DFT results

Q: What does SCAN give for Sn$_{8}$Sb$_{4}$Br$_{3}$Cl (R$\bar{3}$m, #166) (remark: doubtful: it includes the strain energy of another functional's geometry)?
A: The mixing energy relative to Sn$_{2}$SbCl and Sn$_{2}$SbBr in the R$\bar{3}$m structure is 1.905 meV atom⁻¹.